Computed values

| formula | system | theory | remark | initial-state C 1s BE with the defect minus that without it, for one atom 1.5 Å from the defect center [eV] | initial-state contribution to the defect-induced Si 2p binding-energy shift ΔEB of an individual atom 1.8 Å from the defect center (algebraically lower of 2 distinct shifts at that distance) [eV] | defect-induced Si 2p BE shift without final-state effects (mean of 2 atoms 1.8 Å from the defect center, higher signed value of the 2 site types there) [eV] | initial-state C 1s BE with the defect minus that without it, for one atom 2.7 Å from the defect center [eV] | defect-induced C 1s XPS binding energy shift in the initial-state approximation, averaged over 2 atoms located 2.8 Å from the center of the defect [eV] | initial-state Si 2p BE with the defect minus that without it, for one atom 2.9 Å from the defect center [eV] |
|---|---|---|---|---|---|---|---|---|---|
| SiO2 on the polar faces of 4H-SiC | interstitial C (charge -2; 6.6 Å into the 4H-SiC from the interface at the Si face (0001) of 4H-SiC; nearest its centre are C at 0.0 Å, C at 1.5 Å and Si at 1.8 Å) in a stack | PBEsol on HSE06 geometries | atoms' shifts narrowly missed their lab check; one small model of the interface | -2.16 | -1.04 | -0.94 | -0.73 | -0.99 | -1.74 |